Simulation summary

Task: estimate the DFT (r2SCAN) result for orthorhombic rhodium diselenide (RhSe2) (Pnma, No. 62).
Answer: Rh 4d electron count per atom (filled states) 8.0, centroid of the occupied Rh 4d PDOS (EF = 0) -3.21 eV, Se 4p electron count per atom (filled states) 4.2 and centroid of the occupied Se 4p PDOS (EF = 0) -4.05 eV

Q: What does DFT (r2SCAN) give for orthorhombic Al1 Bi1 Ca1 O4 (Cmcm, No. 63)?
A: The Bi 6s electron count per atom (filled states) is 1.7, the occupied Bi 6s band centre relative to the VBM is -8.81 eV, the Bi 6p electron count per atom (filled states) is 1.4, the occupied Bi 6p band centre relative to the VBM is -4.07 eV, the Al 3p electron count per atom (filled states) is 0.7 and the occupied Al 3p band centre relative to the VBM is -3.82 eV.

Q: What does r²SCAN+rVV10 give for orthorhombic SrCd2Br6·8H2O (P21212, No. 18)?
A: The Cd 4d electron count per atom (filled states) is 10, the occupied Cd 4d band centre relative to the VBM is -6.90 eV, the O 2p electron count per atom (filled states) is 5.0, the occupied O 2p band centre relative to the VBM is -4.41 eV, the H 1s electron count per atom (filled states) is 0.4 and the occupied H 1s band centre relative to the VBM is -7.30 eV.

Task: estimate the DFT (r2SCAN) result for monoclinic K2 Mo1 O6 Se1 (P21/c, No. 14).
Answer: O 2p electron count per atom (filled states) 4.8 and occupied O 2p band centre relative to the VBM -2.14 eV

Q: What does DFT (r2SCAN) give for orthorhombic Ag1 Al1 Mg2 (Amm2, No. 38)?
A: The Ag 4d electron count per atom (filled states) is 9.8, the centroid of the occupied Ag 4d PDOS (EF = 0) is -5.65 eV, the Al 3p electron count per atom (filled states) is 3.2 and the centroid of the occupied Al 3p PDOS (EF = 0) is -2.95 eV.

Q: What does r²SCAN+rVV10 give for C18H20N8O2Pd (P-1)?
A: The N 2p electron count per atom (filled states) is 3.6, the occupied N 2p band centre relative to the VBM is -3.84 eV, the H 1s electron count per atom (filled states) is 0.6 and the occupied H 1s band centre relative to the VBM is -5.88 eV.

Task: estimate the DFT (r2SCAN) result for tetragonal Ge3 Pt1 Sr1 (I4mm, No. 107).
Answer: Pt 5d electron count per atom (filled states) 9.0, centroid of the occupied Pt 5d PDOS (EF = 0) -4.09 eV, Ge 4s electron count per atom (filled states) 1.5, centroid of the occupied Ge 4s PDOS (EF = 0) -8.52 eV, Ge 4p electron count per atom (filled states) 2.9 and centroid of the occupied Ge 4p PDOS (EF = 0) -3.54 eV

Q: What does r²SCAN+rVV10 give for monoclinic Na(CH4ON2)Cl·H2O (C2, No. 5)?
A: The C 2p electron count per atom (filled states) is 1.6, the occupied C 2p band centre relative to the VBM is -5.69 eV, the O 2p electron count per atom (filled states) is 4.9, the occupied O 2p band centre relative to the VBM is -2.94 eV, the N 2p electron count per atom (filled states) is 4.2 and the occupied N 2p band centre relative to the VBM is -4.64 eV.

Q: What does DFT (r2SCAN) give for Pd5AlTe (P4/mmm)?
A: The Pd 4d electron count per atom (filled states) is 9.3, the centroid of the occupied Pd 4d PDOS (EF = 0) is -3.33 eV, the Al 3p electron count per atom (filled states) is 1.9, the centroid of the occupied Al 3p PDOS (EF = 0) is -4.27 eV, the Te 5s electron count per atom (filled states) is 1.7 and the centroid of the occupied Te 5s PDOS (EF = 0) is -13.02 eV.

Task: estimate the r²SCAN+U+rVV10 result for monoclinic Cl8 Cs1 Fe2 Li1 (C2/m, No. 12).
Answer: Cs 5p electron count per atom (filled states) 6.0, occupied Cs 5p band centre relative to the VBM -5.99 eV, Fe 3d electron count per atom (filled states) 5.8, occupied Fe 3d band centre relative to the VBM -5.25 eV, Cl 3p electron count per atom (filled states) 5.6 and occupied Cl 3p band centre relative to the VBM -1.44 eV

Task: estimate the DFT (r2SCAN) result for tetragonal Eu1 Li2 Se4 Si1 (I-42m, No. 121).
Answer: Eu 5d electron count per atom (filled states) 1.3, Eu 4f electron count per atom (filled states) 7.0, occupied Eu 4f band centre relative to the VBM -0.04 eV, Si 3p electron count per atom (filled states) 2.3, Se 4p electron count per atom (filled states) 4.8 and occupied Se 4p band centre relative to the VBM -3.73 eV

Task: estimate the DFT (r2SCAN) result for tetragonal Ba1 F1 Sb1 Zn1 (P4/nmm, No. 129).
Answer: Ba 5p electron count per atom (filled states) 6.0, centroid of the occupied Ba 5p PDOS (EF = 0) -13.61 eV, Zn 3d electron count per atom (filled states) 10, centroid of the occupied Zn 3d PDOS (EF = 0) -7.45 eV, Sb 5s electron count per atom (filled states) 1.8 and centroid of the occupied Sb 5s PDOS (EF = 0) -9.18 eV